First-principles data

crystal & symmetry & method & E_f [eV per atom] \\
\hline
Ta2HfN & P4/nmm, no. 129 & MACE-MPA-0 (machine-learned potential) & -0.86 \\
ZnCd2Mg3Te6 & P3m1, no. 156 & DFT (r2SCAN) & -0.80 \\